C$_{19}$H$_{16}$O$_{3}$ (space group P$\bar{1}$, #2)
functional: r2SCAN+rVV10
m$_{e}$* at 12° from the (100) plane normal: 4.1 m_e
effective electron mass along a direction 3° from [010]: 7.0 m_e

LiVO$_{2}$F$_{2}$ (space group P2$_{1}$/c, #14)
functional: r2SCAN
electron effective mass along the b axis: 1.6 m_e
effective mass m$_{n}$* for electrons 2° away from the c axis: 14 m_e
m$_{e}$* at 2° from the (100) plane normal: 23 m_e

FrPtIO$_{6}$ (space group P312, #149)
functional: r2SCAN
ab-plane effective electron mass: 1.4 m_e
effective electron mass in the c direction: 4.8 m_e

MgH$_{2}$P$_{2}$O$_{7}$ (space group C2/c, #15)
functional: r2SCAN
electron effective mass along the b axis: 0.49 m_e
m$_{e}$* at 22° from the (100) plane normal: 0.50 m_e
m$_{e}$* (11° from [10$\bar{1}$]): 0.52 m_e

CrN (space group Immm)
functional: r2SCAN
effective electron mass in the c direction: 0.11 m_e
electron effective mass along the a axis: 0.39 m_e
electron effective mass along the b axis: 0.45 m_e

CsScGeSe$_{3}$ (space group P2$_{1}$/m, #11)
functional: r2SCAN+rVV10
electron effective mass along the b axis: 0.17 m_e
electron mass 15° off the a-axis: 1.7 m_e
electron mass 15° off the ab-plane normal: 6.0 m_e

Ba$_{2}$Gd$_{2}$O$_{5}$ (barium gadolinium oxide) (space group P4mm, #99)
functional: r2SCAN
ab-plane effective electron mass: 0.99 m_e
effective electron mass in the c direction: 0.54 m_e

Ba6EuCl2F12 (space group P-6)
functional: r2SCAN
ab-plane effective electron mass: 0.80 m_e
effective electron mass in the c direction: 0.50 m_e

C$_{6}$H$_{12}$N$_{2}$O$_{5}$S (space group P$\bar{1}$, #2)
functional: r2SCAN+rVV10
electron mass 2° off the a-axis: 1.3 m_e
effective electron mass along a direction 2° from [010]: 4.0 m_e

AgF$_{2}$ (silver difluoride) (space group Pbcn, #60)
functional: r2SCAN+rVV10
effective electron mass in the c direction: 2.2 m_e
electron effective mass along the b axis: 9.4 m_e
electron effective mass along the a axis: 27 m_e

C$_{22}$H$_{28}$N$_{2}$O$_{6}$ (space group P$\bar{1}$, #2)
functional: r2SCAN+rVV10
electron mass 5° off the a-axis: 13 m_e
effective electron mass along a direction 10° from [010]: 30 m_e

Fr$_{2}$TlF$_{5}$ (francium thallium fluoride) (space group P4/mmm, #123)
functional: r2SCAN
ab-plane effective electron mass: 0.95 m_e
effective electron mass in the c direction: 0.66 m_e

RbAuF$_{6}$ (rubidium gold fluoride) (space group R$\bar{3}$, #148)
functional: r2SCAN
ab-plane effective electron mass: 10 m_e
effective electron mass in the c direction: 8.3 m_e

Mn$_{2}$GeO$_{4}$ (manganese orthogermanate) (space group Imma, #74)
functional: r2SCAN+U
electron effective mass along the b axis: 0.34 m_e
effective electron mass in the c direction: 0.36 m_e
electron effective mass along the a axis: 0.38 m_e

TlSbO$_{4}$ (space group Cmmm, #65)
functional: r2SCAN
effective electron mass in the c direction: 0.14 m_e
electron effective mass along the a axis: 0.16 m_e
electron effective mass along the b axis: 0.22 m_e

C$_{7}$HClKNO$_{4}$ (space group P2$_{1}$/c, #14)
functional: r2SCAN+rVV10
m$_{e}$* (12° from [101]): 2.3 m_e
m$_{e}$* (14° from [10$\bar{1}$]): 9.6 m_e
electron effective mass along the b axis: 23 m_e

Fr2FeF6 (space group I4/mmm)
functional: r2SCAN+U
ab-plane effective electron mass: 11 m_e
effective electron mass in the c direction: 8.2 m_e

C$_{5}$H$_{6}$N$_{4}$ (space group P$\bar{1}$, #2)
functional: r2SCAN+rVV10
effective mass m$_{n}$* for electrons 14° away from the c axis: 1.9 m_e
m$_{e}$* at 12° from the (100) plane normal: 3.2 m_e
effective mass of electrons (13° from the normal to the a–c plane): 4.9 m_e

Al$_{2}$Se$_{3}$ (aluminium selenide) (space group Imm2, #44)
functional: r2SCAN+rVV10
electron effective mass along the a axis: 0.24 m_e
electron effective mass along the b axis: 0.45 m_e
effective electron mass in the c direction: 0.67 m_e

KAg$_{2}$ZnF$_{5}$ (potassium silver zinc fluoride) (space group Immm, #71)
functional: r2SCAN
effective electron mass in the c direction: 0.46 m_e
electron effective mass along the a axis: 0.54 m_e
electron effective mass along the b axis: 0.54 m_e

Ba$_{11}$(CN$_{2}$)$_{2}$N$_{6}$ (space group P4$_{2}$/mnm, #136)
functional: r2SCAN
ab-plane effective electron mass: 0.69 m_e
effective electron mass in the c direction: 0.63 m_e

C$_{18}$H$_{20}$N$_{4}$ (space group P$\bar{1}$, #2)
functional: r2SCAN+rVV10
electron mass 16° off the a-axis: 1.3 m_e
m$_{e}$* (9° from [10$\bar{1}$]): 5.2 m_e
effective mass of electrons (6° from the normal to the a–c plane): 7.0 m_e

Rb$_{2}$PrDyTe$_{4}$ (rubidium praseodymium dysprosium telluride) (space group P2/m, #10)
functional: r2SCAN+rVV10
electron effective mass along the b axis: 0.42 m_e
electron mass 2° off the a-axis: 0.48 m_e
electron mass 2° off the ab-plane normal: 0.78 m_e

In$_{5}$AtBr$_{4}$ (space group C2/m, #12)
functional: r2SCAN+rVV10
electron effective mass along the a axis: 0.23 m_e
electron effective mass along the b axis: 0.27 m_e
conduction-band effective mass normal to the (001) plane: 1.9 m_e

CoGaIO$_{6}$ (space group P$\bar{3}$1c, #163)
functional: r2SCAN
ab-plane effective electron mass: 0.42 m_e
effective electron mass in the c direction: 0.46 m_e

Ba2ZnSbP (space group P21/m)
functional: r2SCAN+rVV10
electron effective mass along the b axis: 0.45 m_e
m$_{e}$* at 19° from the (100) plane normal: 0.52 m_e
effective mass m$_{n}$* for electrons 19° away from the c axis: 0.96 m_e

NpO$_{2}$(SeO$_{3}$) (space group P2$_{1}$/m, #11)
functional: r2SCAN+rVV10
m$_{e}$* at 21° from the (100) plane normal: 39 m_e

Ac$_{2}$MgVO$_{6}$ (actinium magnesium vanadium oxide) (space group R$\bar{3}$, #148)
functional: r2SCAN+U
ab-plane effective electron mass: 10 m_e
effective electron mass in the c direction: 5.9 m_e

Fr$_{2}$Li$_{2}$HfTe$_{4}$ (francium lithium hafnium telluride) (space group C222, #21)
functional: r2SCAN+rVV10
electron effective mass along the a axis: 0.70 m_e
effective electron mass in the c direction: 0.97 m_e
electron effective mass along the b axis: 2.9 m_e

MgMn$_{4}$O$_{8}$ (magnesium manganese oxide) (space group C2/m, #12)
functional: r2SCAN+U
effective mass m$_{n}$* for electrons 7° away from the c axis: 1.0 m_e
m$_{e}$* at 7° from the (100) plane normal: 5.8 m_e
electron effective mass along the b axis: 8.2 m_e

AlVAsO$_{6}$ (space group P4$_{2}$nm, #102)
functional: r2SCAN+U
ab-plane effective electron mass: 4.5 m_e
effective electron mass in the c direction: 15 m_e

NaPuF$_{4}$ (sodium plutonium fluoride) (space group P4/mmm, #123)
functional: r2SCAN
ab-plane effective electron mass: 9.8 m_e